DFT results

compound & case & theory & remark & transition level below conduction band (+1/-1) [eV] \\
\hline
N on O's site in amorphous InGaZnO4 & at an O site originally bonded to Zn at 1.92 Å, Zn at 1.95 Å, In at 2.09 Å, Zn at 2.22 Å & HSE06 & a learned potential made the glass; not checked against measurements, and a related check on crystals missed; the RPA puts such levels lower in energy; one site in one model & 0.76 \\